Simulation summary

Calculations on Ti3Si5C8 (P3m1, #156) (+2% biaxial strain in the (11-20) plane, other dimensions held) with HSE yield a theoretical lowest direct bandgap of 1.395 eV, a strain energy per atom of 13.34 meV/atom and an average in-plane stress (σ_xx + σ_yy)/2 (tensile > 0) of 9.341 GPa. With DFT-LDA, we obtain for TaMoS4 (P-6m2) (remark: doubtful: it includes the strain energy of another functional's geometry) a heat of formation of -1.1 eV/atom. Calculations on the indium gallium phosphide In2Ga3P5 (Cm, #8) (+2.4% uniaxial strain along [010], other dimensions held) with HSE yield a theoretical lowest direct bandgap of 1.839 eV, a strain energy per atom of 5.497 meV/atom and a uniaxial normal stress (compression negative) of 3.371 GPa. When Ga0.6In0.4P (alloy, F-43m) is measured, the optical gap is 1.85 eV (approximate, 3.5-4 nm film made by ion implantation on GaP(111), optical absorption). With r²SCAN, we obtain for the indium copper sulfide InCuS (R-3m, #166) (remark: doubtful: the k-mesh, or the interpolation on it, may be too coarse) a density of states within about 0.4 eV of the Fermi energy of 0.374 states/eV per atom. With GGA-PBEsol, we obtain for Sc6AlGaO (P4/nmm) a B_0 of 86 GPa. With TPSSh, we obtain for the manganese zinc telluride MnZn3Te4 (R3m, #160) (spins up-up-down) a total magnetic moment per atom of 0.2 μB/atom. Calculations on Nb3W2 intermetallic (C2/m, #12) with GGA-PBEsol yield a B_0 of 234 GPa. Calculations on the cesium rubidium calcium antimonide CsRbCa2Sb2 (P4mm, #99) (on the lattice of CsRbCa2Bi2) with r²SCAN yield a CBM effective mass of 0.25 m_0.